Relaxed structures from a DFT study of HBr adsorbed on bare Cu(110)

They can include metastable forms and reference structures, such as a clean host or a free molecule. Learned potentials proposed many of the starting structures, and made any amorphous part.

A slab (BrCu72H), relaxed in r2SCAN+rVV10 with the first 24 atoms held:
74
Lattice="10.07 0 0 0 10.6809 0 0 0 23" pbc="T T F"
Cu 1.259 1.78 5
Cu 3.776 1.78 5
Cu 6.294 1.78 5
Cu 8.811 1.78 5
Cu 1.259 5.34 5
Cu 3.776 5.34 5
Cu 6.294 5.34 5
Cu 8.811 5.34 5
Cu 1.259 8.901 5
Cu 3.776 8.901 5
Cu 6.294 8.901 5
Cu 8.811 8.901 5
Cu 0 0 6.259
Cu 2.518 0 6.259
Cu 5.035 0 6.259
Cu 7.553 0 6.259
Cu 0 3.56 6.259
Cu 2.518 3.56 6.259
Cu 5.035 3.56 6.259
Cu 7.553 3.56 6.259
Cu 0 7.121 6.259
Cu 2.518 7.121 6.259
Cu 5.035 7.121 6.259
Cu 7.553 7.121 6.259
Cu 1.259 1.78 7.506
Cu 3.776 1.778 7.496
Cu 6.294 1.778 7.506
Cu 8.812 1.778 7.496
Cu 1.259 5.339 7.51
Cu 3.776 5.34 7.502
Cu 6.294 5.338 7.507
Cu 8.812 5.34 7.502
Cu 1.259 8.901 7.506
Cu 3.779 8.904 7.501
Cu 6.294 8.907 7.5
Cu 8.809 8.904 7.501
Cu 0.001 7.12 8.75
Cu 2.517 7.12 8.75
Cu 0 0.001 8.754
Cu 2.518 0.001 8.754
Cu 5.03 0 8.793
Cu 7.558 0 8.793
Cu 2.522 3.559 8.757
Cu 5.031 3.561 8.768
Cu 7.557 3.561 8.768
Cu 10.066 3.559 8.757
Cu 5.03 7.122 8.757
Cu 7.558 7.122 8.757
Cu 1.259 1.786 10.045
Cu 6.294 1.768 10.02
Cu 6.294 5.355 10.039
Cu 3.772 8.908 10.047
Cu 6.294 8.899 10.022
Cu 8.816 8.908 10.047
Cu 3.786 1.783 10.053
Cu 8.802 1.783 10.053
Cu 1.259 5.338 10.057
Cu 3.778 5.327 10.057
Cu 8.81 5.327 10.057
Cu 1.259 8.896 10.055
Cu 0.01 0.006 11.18
Cu 2.508 0.006 11.18
Cu 2.527 3.556 11.184
Cu 10.061 3.556 11.184
Cu 2.521 7.117 11.183
Cu 5.03 7.125 11.182
Cu 7.558 7.125 11.182
Cu 10.067 7.117 11.183
Cu 5.065 3.561 11.255
Cu 7.523 3.561 11.255
Cu 5.011 10.678 11.276
Cu 7.577 10.678 11.276
H 6.294 3.551 12.328
Br 6.294 10.493 13.263

A slab (BrCu72H), relaxed in r2SCAN+rVV10 with the first 24 atoms held:
74
Lattice="10.07 0 0 0 10.6809 0 0 0 23" pbc="T T F"
Cu 1.259 1.78 5
Cu 3.776 1.78 5
Cu 6.294 1.78 5
Cu 8.811 1.78 5
Cu 1.259 5.34 5
Cu 3.776 5.34 5
Cu 6.294 5.34 5
Cu 8.811 5.34 5
Cu 1.259 8.901 5
Cu 3.776 8.901 5
Cu 6.294 8.901 5
Cu 8.811 8.901 5
Cu 0 0 6.259
Cu 2.518 0 6.259
Cu 5.035 0 6.259
Cu 7.553 0 6.259
Cu 0 3.56 6.259
Cu 2.518 3.56 6.259
Cu 5.035 3.56 6.259
Cu 7.553 3.56 6.259
Cu 0 7.121 6.259
Cu 2.518 7.121 6.259
Cu 5.035 7.121 6.259
Cu 7.553 7.121 6.259
Cu 1.262 1.779 7.503
Cu 3.777 1.769 7.515
Cu 6.292 1.779 7.503
Cu 8.812 1.778 7.501
Cu 3.777 5.338 7.504
Cu 6.299 5.35 7.501
Cu 1.255 5.35 7.501
Cu 8.812 5.353 7.499
Cu 1.258 8.897 7.504
Cu 3.777 8.895 7.511
Cu 6.297 8.897 7.504
Cu 8.812 8.898 7.54
Cu 0.009 3.563 8.749
Cu 2.52 3.554 8.746
Cu 5.036 3.554 8.746
Cu 7.547 3.563 8.749
Cu 2.518 7.116 8.757
Cu 5.037 7.116 8.757
Cu 7.558 7.132 8.809
Cu 10.068 7.132 8.809
Cu 0.006 10.679 8.754
Cu 2.513 10.672 8.762
Cu 5.042 10.672 8.762
Cu 7.549 10.679 8.754
Cu 8.813 1.802 10.026
Cu 1.267 5.33 10.037
Cu 3.778 5.324 10.048
Cu 6.29 5.33 10.037
Cu 8.813 5.321 10.011
Cu 1.261 1.77 10.06
Cu 3.778 1.779 10.057
Cu 6.296 1.77 10.061
Cu 1.262 8.883 10.065
Cu 3.778 8.902 10.058
Cu 6.294 8.882 10.065
Cu 8.813 8.89 10.134
Cu 0.012 0.026 11.221
Cu 2.519 0.002 11.191
Cu 5.038 0.002 11.191
Cu 7.546 0.025 11.221
Cu 0.005 3.547 11.188
Cu 7.551 3.547 11.189
Cu 2.518 3.552 11.188
Cu 5.039 3.552 11.188
Cu 2.532 7.104 11.184
Cu 5.024 7.104 11.184
Cu 0.037 7.062 11.293
Cu 7.52 7.062 11.293
H 8.815 9.771 11.779
Br 8.814 6.632 13.247

A slab (BrCu72H), relaxed in r2SCAN+rVV10 with the first 24 atoms held:
74
Lattice="10.07 0 0 0 10.6809 0 0 0 23" pbc="T T F"
Cu 1.259 1.78 5
Cu 3.776 1.78 5
Cu 6.294 1.78 5
Cu 8.811 1.78 5
Cu 1.259 5.34 5
Cu 3.776 5.34 5
Cu 6.294 5.34 5
Cu 8.811 5.34 5
Cu 1.259 8.901 5
Cu 3.776 8.901 5
Cu 6.294 8.901 5
Cu 8.811 8.901 5
Cu 0 0 6.259
Cu 2.518 0 6.259
Cu 5.035 0 6.259
Cu 7.553 0 6.259
Cu 0 3.56 6.259
Cu 2.518 3.56 6.259
Cu 5.035 3.56 6.259
Cu 7.553 3.56 6.259
Cu 0 7.121 6.259
Cu 2.518 7.121 6.259
Cu 5.035 7.121 6.259
Cu 7.553 7.121 6.259
Cu 1.256 1.777 7.501
Cu 3.776 1.781 7.506
Cu 6.296 1.777 7.501
Cu 8.811 1.774 7.5
Cu 1.259 5.341 7.501
Cu 3.776 5.343 7.51
Cu 6.294 5.341 7.501
Cu 8.811 5.343 7.507
Cu 1.259 8.903 7.496
Cu 3.776 8.901 7.506
Cu 6.294 8.903 7.496
Cu 8.811 8.903 7.507
Cu 2.518 3.562 8.749
Cu 5.034 3.562 8.749
Cu 0.005 0 8.792
Cu 2.517 0 8.754
Cu 5.035 0 8.754
Cu 7.547 0 8.792
Cu 0.005 3.56 8.757
Cu 7.548 3.56 8.757
Cu 0.004 7.12 8.768
Cu 2.513 7.122 8.756
Cu 5.039 7.122 8.756
Cu 7.548 7.12 8.767
Cu 1.264 1.773 10.046
Cu 6.289 1.773 10.046
Cu 8.811 1.782 10.022
Cu 8.811 5.327 10.041
Cu 3.776 8.895 10.044
Cu 8.811 8.913 10.02
Cu 3.776 1.786 10.055
Cu 3.776 5.344 10.057
Cu 1.257 5.354 10.057
Cu 6.295 5.354 10.057
Cu 1.25 8.899 10.053
Cu 6.303 8.899 10.053
Cu 0.005 3.556 11.182
Cu 2.514 3.565 11.183
Cu 5.038 3.565 11.183
Cu 7.548 3.556 11.182
Cu 2.509 7.126 11.184
Cu 5.044 7.126 11.184
Cu 2.527 10.676 11.179
Cu 5.025 10.676 11.179
Cu 0.025 0.003 11.274
Cu 7.528 0.003 11.274
Cu 7.581 7.123 11.255
Cu 10.041 7.123 11.255
H 8.812 7.132 12.328
Br 8.811 0.208 13.26

A slab (BrCu72H), relaxed in r2SCAN+rVV10 with the first 24 atoms held:
74
Lattice="10.07 0 0 0 10.6809 0 0 0 23" pbc="T T F"
Cu 1.259 1.78 5
Cu 3.776 1.78 5
Cu 6.294 1.78 5
Cu 8.811 1.78 5
Cu 1.259 5.34 5
Cu 3.776 5.34 5
Cu 6.294 5.34 5
Cu 8.811 5.34 5
Cu 1.259 8.901 5
Cu 3.776 8.901 5
Cu 6.294 8.901 5
Cu 8.811 8.901 5
Cu 0 0 6.259
Cu 2.518 0 6.259
Cu 5.035 0 6.259
Cu 7.553 0 6.259
Cu 0 3.56 6.259
Cu 2.518 3.56 6.259
Cu 5.035 3.56 6.259
Cu 7.553 3.56 6.259
Cu 0 7.121 6.259
Cu 2.518 7.121 6.259
Cu 5.035 7.121 6.259
Cu 7.553 7.121 6.259
Cu 1.259 1.778 7.496
Cu 3.776 1.778 7.506
Cu 6.294 1.778 7.496
Cu 8.812 1.78 7.506
Cu 1.259 5.34 7.501
Cu 3.776 5.338 7.507
Cu 6.294 5.34 7.501
Cu 8.812 5.339 7.51
Cu 1.261 8.904 7.501
Cu 3.776 8.907 7.5
Cu 6.292 8.904 7.501
Cu 8.812 8.9 7.506
Cu -0.001 7.119 8.75
Cu 7.554 7.119 8.75
Cu 0 0.001 8.754
Cu 2.512 0 8.793
Cu 5.041 0 8.793
Cu 7.553 0.001 8.754
Cu 0.005 3.559 8.757
Cu 2.514 3.561 8.768
Cu 5.039 3.561 8.768
Cu 7.548 3.559 8.757
Cu 2.513 7.121 8.757
Cu 5.04 7.121 8.757
Cu 3.776 1.768 10.021
Cu 8.812 1.786 10.045
Cu 3.776 5.355 10.039
Cu 1.254 8.908 10.046
Cu 3.776 8.899 10.022
Cu 6.299 8.908 10.046
Cu 1.268 1.782 10.053
Cu 6.285 1.782 10.053
Cu 1.26 5.327 10.057
Cu 6.293 5.327 10.057
Cu 8.812 5.338 10.058
Cu 8.812 8.896 10.056
Cu 7.563 0.006 11.18
Cu 10.06 0.006 11.18
Cu 0.009 3.556 11.184
Cu 7.543 3.556 11.184
Cu 0.003 7.116 11.183
Cu 2.513 7.125 11.182
Cu 5.04 7.125 11.182
Cu 7.55 7.116 11.183
Cu 2.548 3.561 11.255
Cu 5.005 3.561 11.255
Cu 2.494 10.678 11.275
Cu 5.059 10.678 11.275
H 3.777 3.552 12.328
Br 3.777 10.482 13.262

A slab (BrCu72H), relaxed in r2SCAN+rVV10 with the first 24 atoms held:
74
Lattice="10.07 0 0 0 10.6809 0 0 0 23" pbc="T T F"
Cu 1.259 1.78 5
Cu 3.776 1.78 5
Cu 6.294 1.78 5
Cu 8.811 1.78 5
Cu 1.259 5.34 5
Cu 3.776 5.34 5
Cu 6.294 5.34 5
Cu 8.811 5.34 5
Cu 1.259 8.901 5
Cu 3.776 8.901 5
Cu 6.294 8.901 5
Cu 8.811 8.901 5
Cu 0 0 6.259
Cu 2.518 0 6.259
Cu 5.035 0 6.259
Cu 7.553 0 6.259
Cu 0 3.56 6.259
Cu 2.518 3.56 6.259
Cu 5.035 3.56 6.259
Cu 7.553 3.56 6.259
Cu 0 7.121 6.259
Cu 2.518 7.121 6.259
Cu 5.035 7.121 6.259
Cu 7.553 7.121 6.259
Cu 1.259 1.779 7.505
Cu 3.779 1.783 7.501
Cu 6.294 1.787 7.5
Cu 8.809 1.783 7.501
Cu 1.259 5.341 7.506
Cu 3.776 5.338 7.496
Cu 6.294 5.338 7.506
Cu 8.812 5.338 7.496
Cu 1.259 8.899 7.51
Cu 3.776 8.901 7.502
Cu 6.294 8.898 7.507
Cu 8.812 8.901 7.502
Cu 0.001 10.679 8.75
Cu 2.517 10.679 8.75
Cu 5.03 0.001 8.757
Cu 7.558 0.001 8.757
Cu 0 3.561 8.753
Cu 2.518 3.561 8.753
Cu 5.03 3.56 8.792
Cu 7.558 3.56 8.792
Cu 2.522 7.119 8.757
Cu 5.031 7.121 8.768
Cu 7.557 7.121 8.768
Cu 10.066 7.119 8.757
Cu 3.771 1.787 10.046
Cu 6.294 1.778 10.021
Cu 8.817 1.787 10.046
Cu 1.259 5.346 10.044
Cu 6.294 5.327 10.021
Cu 6.294 8.915 10.04
Cu 1.259 1.775 10.055
Cu 3.786 5.342 10.053
Cu 8.803 5.342 10.053
Cu 1.259 8.897 10.058
Cu 3.778 8.887 10.058
Cu 8.81 8.887 10.058
Cu 5.03 0.004 11.182
Cu 7.558 0.004 11.182
Cu 0.01 3.566 11.179
Cu 2.508 3.566 11.179
Cu 2.527 7.115 11.185
Cu 10.061 7.115 11.185
Cu 2.521 10.676 11.183
Cu 10.067 10.677 11.183
Cu 5.01 3.557 11.275
Cu 7.578 3.557 11.275
Cu 5.065 7.119 11.256
Cu 7.523 7.119 11.256
H 6.294 7.095 12.329
Br 6.294 3.348 13.261

A slab (BrCu72H), relaxed in r2SCAN+rVV10 with the first 24 atoms held:
74
Lattice="10.07 0 0 0 10.6809 0 0 0 23" pbc="T T F"
Cu 1.259 1.78 5
Cu 3.776 1.78 5
Cu 6.294 1.78 5
Cu 8.811 1.78 5
Cu 1.259 5.34 5
Cu 3.776 5.34 5
Cu 6.294 5.34 5
Cu 8.811 5.34 5
Cu 1.259 8.901 5
Cu 3.776 8.901 5
Cu 6.294 8.901 5
Cu 8.811 8.901 5
Cu 0 0 6.259
Cu 2.518 0 6.259
Cu 5.035 0 6.259
Cu 7.553 0 6.259
Cu 0 3.56 6.259
Cu 2.518 3.56 6.259
Cu 5.035 3.56 6.259
Cu 7.553 3.56 6.259
Cu 0 7.121 6.259
Cu 2.518 7.121 6.259
Cu 5.035 7.121 6.259
Cu 7.553 7.121 6.259
Cu 1.258 1.78 7.502
Cu 3.776 1.782 7.51
Cu 6.293 1.78 7.502
Cu 8.811 1.783 7.507
Cu 1.258 5.343 7.496
Cu 3.776 5.34 7.506
Cu 6.293 5.343 7.496
Cu 8.811 5.343 7.506
Cu 1.256 8.898 7.501
Cu 3.776 8.901 7.506
Cu 6.296 8.898 7.501
Cu 8.811 8.894 7.5
Cu 2.517 0.001 8.75
Cu 5.033 0.001 8.75
Cu 0.003 3.559 8.767
Cu 2.512 3.561 8.756
Cu 5.038 3.561 8.756
Cu 7.547 3.559 8.767
Cu 0.004 7.12 8.792
Cu 2.516 7.12 8.754
Cu 5.034 7.12 8.754
Cu 7.546 7.12 8.792
Cu 0.004 10.68 8.757
Cu 7.546 10.68 8.757
Cu 8.81 1.765 10.04
Cu 3.775 5.334 10.044
Cu 8.81 5.352 10.021
Cu 1.262 8.893 10.046
Cu 6.287 8.893 10.046
Cu 8.81 8.902 10.022
Cu 1.256 1.793 10.057
Cu 3.775 1.783 10.058
Cu 6.293 1.793 10.057
Cu 1.248 5.338 10.053
Cu 6.301 5.338 10.053
Cu 3.775 8.905 10.056
Cu 2.513 0.004 11.183
Cu 5.037 0.004 11.183
Cu 2.507 3.564 11.184
Cu 5.042 3.564 11.184
Cu 2.526 7.114 11.18
Cu 5.023 7.114 11.179
Cu 0.003 10.676 11.182
Cu 7.546 10.676 11.182
Cu 7.581 3.559 11.255
Cu 10.039 3.559 11.255
Cu 0.023 7.123 11.275
Cu 7.527 7.123 11.275
H 8.81 3.57 12.328
Br 8.81 7.316 13.262

A slab (BrCu72H), relaxed in r2SCAN+rVV10 with the first 24 atoms held:
74
Lattice="10.07 0 0 0 10.6809 0 0 0 23" pbc="T T F"
Cu 1.259 1.78 5
Cu 3.776 1.78 5
Cu 6.294 1.78 5
Cu 8.811 1.78 5
Cu 1.259 5.34 5
Cu 3.776 5.34 5
Cu 6.294 5.34 5
Cu 8.811 5.34 5
Cu 1.259 8.901 5
Cu 3.776 8.901 5
Cu 6.294 8.901 5
Cu 8.811 8.901 5
Cu 0 0 6.259
Cu 2.518 0 6.259
Cu 5.035 0 6.259
Cu 7.553 0 6.259
Cu 0 3.56 6.259
Cu 2.518 3.56 6.259
Cu 5.035 3.56 6.259
Cu 7.553 3.56 6.259
Cu 0 7.121 6.259
Cu 2.518 7.121 6.259
Cu 5.035 7.121 6.259
Cu 7.553 7.121 6.259
Cu 1.259 1.783 7.504
Cu 3.781 1.77 7.501
Cu 6.294 1.768 7.5
Cu 8.807 1.77 7.501
Cu 3.774 5.342 7.503
Cu 6.294 5.343 7.501
Cu 8.814 5.342 7.503
Cu 1.259 5.352 7.514
Cu 1.259 8.907 7.511
Cu 3.779 8.905 7.505
Cu 6.294 8.904 7.54
Cu 8.809 8.905 7.505
Cu 0.001 3.567 8.745
Cu 2.517 3.567 8.745
Cu 5.028 3.557 8.749
Cu 7.56 3.557 8.749
Cu -0.001 0.005 8.758
Cu 2.519 0.005 8.758
Cu 2.524 7.131 8.762
Cu 5.031 7.123 8.755
Cu 7.557 7.123 8.755
Cu 10.064 7.131 8.762
Cu 5.039 10.67 8.809
Cu 7.549 10.67 8.809
Cu 1.259 1.797 10.048
Cu 3.77 1.792 10.037
Cu 6.294 1.8 10.011
Cu 8.818 1.792 10.037
Cu 6.294 5.32 10.025
Cu 1.259 5.343 10.056
Cu 3.776 5.351 10.059
Cu 8.812 5.351 10.059
Cu 1.259 8.901 10.058
Cu 3.775 8.92 10.065
Cu 6.294 8.912 10.136
Cu 8.813 8.92 10.066
Cu 0.013 0.018 11.184
Cu 2.505 0.018 11.184
Cu 2.52 3.57 11.187
Cu 5.032 3.575 11.188
Cu 7.556 3.575 11.188
Cu 10.068 3.57 11.187
Cu -0.001 7.118 11.191
Cu 2.519 7.118 11.191
Cu 5.026 7.094 11.221
Cu 7.562 7.095 11.221
Cu 5.001 0.061 11.292
Cu 7.587 0.061 11.292
H 6.294 8.025 11.782
Br 6.294 0.497 13.248

A slab (BrCu72H), relaxed in r2SCAN+rVV10 with the first 24 atoms held:
74
Lattice="10.07 0 0 0 10.6809 0 0 0 23" pbc="T T F"
Cu 1.259 1.78 5
Cu 3.776 1.78 5
Cu 6.294 1.78 5
Cu 8.811 1.78 5
Cu 1.259 5.34 5
Cu 3.776 5.34 5
Cu 6.294 5.34 5
Cu 8.811 5.34 5
Cu 1.259 8.901 5
Cu 3.776 8.901 5
Cu 6.294 8.901 5
Cu 8.811 8.901 5
Cu 0 0 6.259
Cu 2.518 0 6.259
Cu 5.035 0 6.259
Cu 7.553 0 6.259
Cu 0 3.56 6.259
Cu 2.518 3.56 6.259
Cu 5.035 3.56 6.259
Cu 7.553 3.56 6.259
Cu 0 7.121 6.259
Cu 2.518 7.121 6.259
Cu 5.035 7.121 6.259
Cu 7.553 7.121 6.259
Cu 1.259 1.781 7.505
Cu 3.779 1.777 7.502
Cu 6.294 1.774 7.5
Cu 8.809 1.777 7.502
Cu 1.259 5.343 7.51
Cu 3.777 5.34 7.502
Cu 6.294 5.344 7.507
Cu 8.812 5.34 7.502
Cu 1.259 8.9 7.507
Cu 3.776 8.903 7.496
Cu 6.294 8.903 7.505
Cu 8.812 8.903 7.496
Cu 0.001 0 8.753
Cu 2.517 0 8.753
Cu 5.03 0 8.792
Cu 7.558 0 8.792
Cu 0.001 3.562 8.75
Cu 2.517 3.562 8.75
Cu 5.03 3.56 8.757
Cu 7.558 3.56 8.757
Cu 2.522 7.122 8.757
Cu 5.031 7.12 8.768
Cu 7.557 7.12 8.768
Cu 10.066 7.122 8.757
Cu 3.772 1.774 10.047
Cu 6.294 1.783 10.022
Cu 8.816 1.774 10.047
Cu 6.294 5.327 10.039
Cu 1.259 8.895 10.045
Cu 6.294 8.913 10.019
Cu 1.259 1.786 10.055
Cu 1.259 5.344 10.058
Cu 3.778 5.354 10.058
Cu 8.81 5.354 10.058
Cu 3.786 8.899 10.053
Cu 8.803 8.899 10.053
Cu 2.521 3.565 11.184
Cu 5.03 3.558 11.182
Cu 7.558 3.558 11.182
Cu 10.067 3.565 11.184
Cu 2.527 7.126 11.185
Cu 10.061 7.126 11.185
Cu 0.01 10.676 11.179
Cu 2.508 10.676 11.179
Cu 5.011 0.002 11.274
Cu 7.577 0.002 11.274
Cu 5.066 7.121 11.255
Cu 7.522 7.121 11.255
H 6.294 7.138 12.325
Br 6.294 0.202 13.263

A slab (BrCu72H), relaxed in r2SCAN+rVV10 with the first 24 atoms held:
74
Lattice="10.07 0 0 0 10.6809 0 0 0 23" pbc="T T F"
Cu 1.259 1.78 5
Cu 3.776 1.78 5
Cu 6.294 1.78 5
Cu 8.811 1.78 5
Cu 1.259 5.34 5
Cu 3.776 5.34 5
Cu 6.294 5.34 5
Cu 8.811 5.34 5
Cu 1.259 8.901 5
Cu 3.776 8.901 5
Cu 6.294 8.901 5
Cu 8.811 8.901 5
Cu 0 0 6.259
Cu 2.518 0 6.259
Cu 5.035 0 6.259
Cu 7.553 0 6.259
Cu 0 3.56 6.259
Cu 2.518 3.56 6.259
Cu 5.035 3.56 6.259
Cu 7.553 3.56 6.259
Cu 0 7.121 6.259
Cu 2.518 7.121 6.259
Cu 5.035 7.121 6.259
Cu 7.553 7.121 6.259
Cu 1.262 1.781 7.503
Cu 3.776 1.791 7.515
Cu 6.291 1.781 7.503
Cu 8.811 1.783 7.501
Cu 1.257 5.345 7.504
Cu 3.776 5.346 7.511
Cu 6.296 5.345 7.504
Cu 8.811 5.343 7.539
Cu 1.254 8.892 7.501
Cu 3.776 8.903 7.504
Cu 6.299 8.892 7.501
Cu 8.812 8.889 7.5
Cu 2.518 0.007 8.746
Cu 5.034 0.007 8.746
Cu 0.007 10.678 8.749
Cu 7.545 10.678 8.749
Cu 0.005 3.562 8.754
Cu 2.511 3.57 8.762
Cu 5.041 3.57 8.762
Cu 7.548 3.562 8.754
Cu 2.517 7.125 8.757
Cu 5.036 7.125 8.757
Cu 7.556 7.109 8.809
Cu 10.066 7.109 8.809
Cu 8.811 1.759 10.026
Cu 1.265 8.912 10.037
Cu 3.776 8.917 10.048
Cu 6.287 8.912 10.037
Cu 8.811 8.92 10.011
Cu 1.258 1.791 10.06
Cu 3.776 1.782 10.057
Cu 6.294 1.791 10.06
Cu 3.776 5.34 10.058
Cu 1.26 5.359 10.065
Cu 6.292 5.359 10.065
Cu 8.811 5.352 10.133
Cu 0.003 0.013 11.188
Cu 2.515 0.009 11.188
Cu 5.037 0.009 11.188
Cu 7.549 0.013 11.188
Cu 0.008 3.536 11.221
Cu 7.544 3.536 11.221
Cu 2.516 3.558 11.191
Cu 5.036 3.559 11.191
Cu 2.53 7.138 11.184
Cu 5.022 7.138 11.184
Cu 0.035 7.179 11.292
Cu 7.518 7.179 11.293
H 8.811 4.473 11.779
Br 8.811 7.609 13.247

A slab (BrCu72H), relaxed in rev-vdW-DF2 with the first 24 atoms held:
74
Lattice="10.204 0 0 0 10.8229 0 0 0 23.3059" pbc="T T F"
Cu 1.276 1.804 5.066
Cu 3.826 1.804 5.066
Cu 6.378 1.804 5.066
Cu 8.928 1.804 5.066
Cu 1.276 5.411 5.066
Cu 3.826 5.411 5.066
Cu 6.378 5.411 5.066
Cu 8.928 5.411 5.066
Cu 1.276 9.019 5.066
Cu 3.826 9.019 5.066
Cu 6.378 9.019 5.066
Cu 8.928 9.019 5.066
Cu 0 0 6.342
Cu 2.551 0 6.342
Cu 5.102 0 6.342
Cu 7.653 0 6.342
Cu 0 3.607 6.342
Cu 2.551 3.607 6.342
Cu 5.102 3.607 6.342
Cu 7.653 3.607 6.342
Cu 0 7.216 6.342
Cu 2.551 7.216 6.342
Cu 5.102 7.216 6.342
Cu 7.653 7.216 6.342
Cu 1.276 1.805 7.599
Cu 3.83 1.791 7.604
Cu 6.377 1.795 7.603
Cu 8.924 1.798 7.608
Cu 1.277 5.418 7.613
Cu 3.824 5.412 7.603
Cu 6.377 5.413 7.604
Cu 8.933 5.411 7.603
Cu 1.277 9.026 7.606
Cu 3.829 9.028 7.605
Cu 6.376 9.02 7.64
Cu 8.927 9.022 7.609
Cu 0.001 0.008 8.868
Cu 2.548 0.007 8.91
Cu 0 3.613 8.864
Cu 2.55 3.611 8.864
Cu 5.1 3.604 8.864
Cu 7.659 3.605 8.862
Cu 2.553 7.22 8.875
Cu 5.101 7.216 8.87
Cu 7.656 7.216 8.867
Cu 10.201 7.219 8.873
Cu 5.111 10.814 8.929
Cu 7.647 10.814 8.884
Cu 1.278 1.807 10.182
Cu 3.824 1.82 10.156
Cu 6.378 1.81 10.179
Cu 8.933 1.825 10.178
Cu 1.272 5.412 10.187
Cu 3.832 5.421 10.195
Cu 6.382 5.392 10.16
Cu 8.924 5.422 10.199
Cu 1.277 9.031 10.188
Cu 3.818 9.024 10.165
Cu 8.937 9.021 10.182
Cu 6.376 9.041 10.278
Cu 7.677 0.046 11.347
Cu 10.194 0.012 11.33
Cu 0.002 3.615 11.34
Cu 2.551 3.619 11.335
Cu 5.103 3.619 11.338
Cu 7.653 3.615 11.343
Cu 0 7.215 11.34
Cu 2.55 7.21 11.335
Cu 2.525 0.012 11.421
Cu 5.116 0.057 11.443
Cu 5.097 7.191 11.367
Cu 7.658 7.197 11.372
H 6.376 8.167 11.923
Br 3.799 0.094 13.443

A slab (BrCu72H), relaxed in vdW-DF2 with the first 24 atoms held:
74
Lattice="10.6168 0 0 0 11.2608 0 0 0 24.2489" pbc="T T F"
Cu 1.327 1.877 5.271
Cu 3.981 1.877 5.271
Cu 6.636 1.877 5.271
Cu 9.289 1.877 5.271
Cu 1.327 5.63 5.271
Cu 3.981 5.63 5.271
Cu 6.636 5.63 5.271
Cu 9.289 5.63 5.271
Cu 1.327 9.384 5.271
Cu 3.981 9.384 5.271
Cu 6.636 9.384 5.271
Cu 9.289 9.384 5.271
Cu 0 0 6.599
Cu 2.655 0 6.599
Cu 5.308 0 6.599
Cu 7.963 0 6.599
Cu 0 3.753 6.599
Cu 2.655 3.753 6.599
Cu 5.308 3.753 6.599
Cu 7.963 3.753 6.599
Cu 0 7.508 6.599
Cu 2.655 7.508 6.599
Cu 5.308 7.508 6.599
Cu 7.963 7.508 6.599
Cu 1.329 1.873 7.915
Cu 3.981 1.865 7.912
Cu 6.633 1.872 7.915
Cu 9.29 1.877 7.921
Cu 1.328 5.631 7.923
Cu 3.98 5.632 7.914
Cu 6.637 5.637 7.917
Cu 9.292 5.632 7.917
Cu 1.329 9.388 7.919
Cu 3.98 9.393 7.909
Cu 6.634 9.383 7.914
Cu 9.292 9.383 7.918
Cu 0.002 0.002 9.214
Cu 7.968 0.004 9.213
Cu 0.003 3.755 9.214
Cu 2.65 3.755 9.214
Cu 5.305 3.751 9.211
Cu 7.97 3.751 9.214
Cu 2.655 7.506 9.219
Cu 5.31 7.505 9.241
Cu 7.965 7.506 9.242
Cu 10.614 7.504 9.221
Cu 2.651 -0.001 9.277
Cu 5.304 0.006 9.273
Cu 1.33 1.865 10.625
Cu 3.976 1.877 10.573
Cu 6.633 1.865 10.612
Cu 9.296 1.885 10.607
Cu 1.325 5.635 10.616
Cu 6.64 5.608 10.575
Cu 3.994 5.651 10.626
Cu 9.279 5.652 10.633
Cu 1.331 9.393 10.609
Cu 3.993 9.367 10.577
Cu 6.633 9.418 10.57
Cu 9.278 9.355 10.614
Cu 7.986 0.002 11.764
Cu 5.306 3.748 11.762
Cu 7.962 3.746 11.771
Cu 0.001 3.76 11.769
Cu 2.659 3.761 11.764
Cu 2.667 7.512 11.766
Cu 10.611 7.514 11.777
Cu 10.594 11.249 11.764
Cu 5.357 0.001 11.879
Cu 5.34 7.512 11.869
Cu 7.928 7.517 11.877
Cu 2.608 11.249 11.882
H 6.633 7.515 12.92
Br 3.984 11.258 13.947

A slab (BrCu72H), relaxed in RPBE with the first 24 atoms held:
74
Lattice="10.3882 0 0 0 11.0184 0 0 0 23.7268" pbc="T T F"
Cu 1.299 1.836 5.158
Cu 3.895 1.836 5.158
Cu 6.493 1.836 5.158
Cu 9.089 1.836 5.158
Cu 1.299 5.509 5.158
Cu 3.895 5.509 5.158
Cu 6.493 5.509 5.158
Cu 9.089 5.509 5.158
Cu 1.299 9.182 5.158
Cu 3.895 9.182 5.158
Cu 6.493 9.182 5.158
Cu 9.089 9.182 5.158
Cu 0 0 6.457
Cu 2.598 0 6.457
Cu 5.194 0 6.457
Cu 7.792 0 6.457
Cu 0 3.672 6.457
Cu 2.598 3.672 6.457
Cu 5.194 3.672 6.457
Cu 7.792 3.672 6.457
Cu 0 7.346 6.457
Cu 2.598 7.346 6.457
Cu 5.194 7.346 6.457
Cu 7.792 7.346 6.457
Cu 1.3 1.836 7.731
Cu 3.9 1.821 7.736
Cu 6.492 1.825 7.735
Cu 9.085 1.83 7.739
Cu 1.3 5.516 7.743
Cu 3.892 5.509 7.733
Cu 6.492 5.511 7.735
Cu 9.095 5.508 7.734
Cu 1.3 9.19 7.738
Cu 3.898 9.193 7.737
Cu 9.088 9.185 7.74
Cu 6.49 9.183 7.775
Cu 0.001 0.008 9.023
Cu 0.001 3.676 9.02
Cu 2.595 3.676 9.019
Cu 5.192 3.668 9.018
Cu 7.797 3.668 9.018
Cu 5.192 7.347 9.024
Cu 7.795 7.347 9.021
Cu 2.599 7.351 9.03
Cu 10.386 7.351 9.028
Cu 7.784 11.008 9.042
Cu 2.594 0.007 9.076
Cu 5.204 11.008 9.098
Cu 3.893 1.854 10.332
Cu 6.498 5.489 10.332
Cu 3.885 9.186 10.342
Cu 1.303 1.838 10.362
Cu 6.49 1.84 10.359
Cu 9.095 1.858 10.354
Cu 1.294 5.51 10.362
Cu 3.902 5.52 10.37
Cu 9.084 5.521 10.376
Cu 1.302 9.197 10.369
Cu 9.098 9.185 10.359
Cu 6.488 9.206 10.471
Cu 10.379 0.014 11.519
Cu 7.817 0.051 11.538
Cu 0.001 3.681 11.528
Cu 2.597 3.689 11.522
Cu 5.196 3.688 11.525
Cu 7.792 3.68 11.531
Cu -0.001 7.345 11.528
Cu 2.596 7.336 11.524
Cu 2.578 0.014 11.64
Cu 5.194 7.32 11.558
Cu 7.793 7.33 11.563
Cu 5.199 0.063 11.664
H 6.49 8.287 12.109
Br 3.864 0.089 13.702
